formula, symmetry, theory, remark, maximum zone-center phonon frequency (no LO-TO splitting) [cm-1]
CdSbS2Br, C2/m, r2SCAN+rVV10, without LO-TO splitting, 321
LiEuPSe4, Ama2, PBEsol+U, without LO-TO splitting, 431